Simulation summary

Formula; Space group; Method; Result
6H-Ru2YBa3O9; -; r2SCAN meta-GGA; "dE_g/dP 16.8 meV/GPa; calculated volumetric deformation potential of the energy gap -2.19 eV; volume scaling exponent of the magnetic moment 0.13; bulk modulus (K) 130 GPa"
barium indium antimonide (Ba3In2Sb4); Pnnm; r²SCAN+rVV10; "dE_g/dP 11.1 meV/GPa; calculated volumetric deformation potential of the energy gap -0.34 eV; calculated volume deformation potential of the minimum direct band gap -0.34 eV; bulk modulus (K) 30.6 GPa"
rubidium tin sulfide (RbSnS4); P21/c; r²SCAN+rVV10; "dE_g/dP -8.9 meV/GPa; calculated volumetric deformation potential of the energy gap 0.18 eV; calculated volume deformation potential of the minimum direct band gap 0.14 eV; bulk modulus (K) 20.1 GPa"
ordered ZnSe0.2S0.8; P3m1; r2SCAN meta-GGA; "dE_g/dP 52.6 meV/GPa; calculated volumetric deformation potential of the energy gap -3.95 eV; calculated volume deformation potential of the minimum direct band gap -3.95 eV; bulk modulus (K) 75.1 GPa"